{"compound": "ZnTiO3", "space_group": "Cmc21", "method": "r²SCAN", "strongest Raman line [cm-1]": 276, "strongest Raman line percent of area": 19, "strongest Raman line efficiency [×10⁻⁹ per cm per sr]": 700, "total Raman efficiency [×10⁻⁹ per cm per sr]": 3600, "mean electronic permittivity": 5.49}
{"compound": "ordered Hf0.5Zr0.5O2", "space_group": "P21", "method": "r²SCAN", "strongest Raman line [cm-1]": 123, "strongest Raman line percent of area": 10, "strongest Raman line efficiency [×10⁻⁹ per cm per sr]": 69, "total Raman efficiency [×10⁻⁹ per cm per sr]": 730, "mean electronic permittivity": 4.87}
{"compound": "Al5P3Se3", "space_group": "Pmm2", "method": "r²SCAN", "strongest Raman line [cm-1]": 114, "strongest Raman line percent of area": 45, "strongest Raman line efficiency [×10⁻⁹ per cm per sr]": 860, "total Raman efficiency [×10⁻⁹ per cm per sr]": 1900, "mean electronic permittivity": 6.38}
{"compound": "KAlSiO4", "space_group": "P31c", "method": "r²SCAN", "strongest Raman line [cm-1]": 346, "strongest Raman line percent of area": 66, "strongest Raman line efficiency [×10⁻⁹ per cm per sr]": 29, "total Raman efficiency [×10⁻⁹ per cm per sr]": 44, "mean electronic permittivity": 2.36}
{"compound": "polar orthorhombic ZrO2", "method": "r²SCAN", "strongest Raman line [cm-1]": 121, "strongest Raman line percent of area": 16, "strongest Raman line efficiency [×10⁻⁹ per cm per sr]": 150, "total Raman efficiency [×10⁻⁹ per cm per sr]": 960, "mean electronic permittivity": 5.04, "experiment": "ZrO2 (phase not stated): electronic permittivity 4.84"}
{"compound": "magnesium selenide MgSe", "space_group": "R3m", "method": "r²SCAN+rVV10 and r²SCAN", "strongest Raman line [cm-1]": 271, "strongest Raman line percent of area": 38, "strongest Raman line efficiency [×10⁻⁹ per cm per sr]": 16, "total Raman efficiency [×10⁻⁹ per cm per sr]": 43, "mean electronic permittivity": 4.24, "experiment": "MgSe (rock-salt, Fm-3m): electronic permittivity 5.95"}
{"compound": "ZnMo2O7", "space_group": "P21", "method": "r²SCAN", "strongest Raman line [cm-1]": 977, "strongest Raman line percent of area": 19, "strongest Raman line efficiency [×10⁻⁹ per cm per sr]": 240, "total Raman efficiency [×10⁻⁹ per cm per sr]": 1300, "mean electronic permittivity": 3.13}
{"compound": "c-Zr3N4", "space_group": "I-43d", "method": "r²SCAN", "strongest Raman line [cm-1]": 292, "strongest Raman line percent of area": 58, "strongest Raman line efficiency [×10⁻⁹ per cm per sr]": 4300, "total Raman efficiency [×10⁻⁹ per cm per sr]": 7400, "mean electronic permittivity": 11.24}
{"compound": "calcium bismuth vanadium oxide Ca2BiVO6", "space_group": "Cmc21", "method": "r²SCAN", "strongest Raman line [cm-1]": 849, "strongest Raman line percent of area": 22, "strongest Raman line efficiency [×10⁻⁹ per cm per sr]": 220, "total Raman efficiency [×10⁻⁹ per cm per sr]": 970, "mean electronic permittivity": 3.85}
{"compound": "MgF2", "space_group": "Pbcn", "method": "r²SCAN", "strongest Raman line [cm-1]": 188, "strongest Raman line percent of area": 56, "strongest Raman line efficiency [×10⁻⁹ per cm per sr]": 1.2, "total Raman efficiency [×10⁻⁹ per cm per sr]": 2.1, "mean electronic permittivity": 1.97, "experiment": "MgF2 (rutile, P42/mnm): electronic permittivity 1.9"}
{"compound": "yttrium indium oxide Y3InO6", "space_group": "R-3", "method": "r²SCAN", "strongest Raman line [cm-1]": 437, "strongest Raman line percent of area": 16, "strongest Raman line efficiency [×10⁻⁹ per cm per sr]": 44, "total Raman efficiency [×10⁻⁹ per cm per sr]": 280, "mean electronic permittivity": 3.80}
{"compound": "wurtzite LaN", "space_group": "P63mc", "method": "r²SCAN", "strongest Raman line [cm-1]": 322, "strongest Raman line percent of area": 76, "strongest Raman line efficiency [×10⁻⁹ per cm per sr]": 3100, "total Raman efficiency [×10⁻⁹ per cm per sr]": 4100, "mean electronic permittivity": 6.55}
{"compound": "aluminum telluride Al7Te10", "space_group": "R32", "method": "r²SCAN+rVV10 and r²SCAN", "strongest Raman line [cm-1]": 144, "strongest Raman line percent of area": 21, "strongest Raman line efficiency [×10⁻⁹ per cm per sr]": 2000, "total Raman efficiency [×10⁻⁹ per cm per sr]": 9300, "mean electronic permittivity": 6.98}
{"compound": "β-LaSc3(BO3)4", "method": "r²SCAN", "strongest Raman line [cm-1]": 329, "strongest Raman line percent of area": 18, "strongest Raman line efficiency [×10⁻⁹ per cm per sr]": 33, "total Raman efficiency [×10⁻⁹ per cm per sr]": 180, "mean electronic permittivity": 3.50}
{"compound": "Pb3Ga3Ge2SbO14", "space_group": "P321", "method": "r²SCAN", "strongest Raman line [cm-1]": 776, "strongest Raman line percent of area": 10, "strongest Raman line efficiency [×10⁻⁹ per cm per sr]": 55, "total Raman efficiency [×10⁻⁹ per cm per sr]": 530, "mean electronic permittivity": 4.12}
{"compound": "TeSe5", "space_group": "C2", "method": "r²SCAN+rVV10 and r²SCAN", "strongest Raman line [cm-1]": 210, "strongest Raman line percent of area": 42, "strongest Raman line efficiency [×10⁻⁹ per cm per sr]": 81000, "total Raman efficiency [×10⁻⁹ per cm per sr]": 190000, "mean electronic permittivity": 12.86}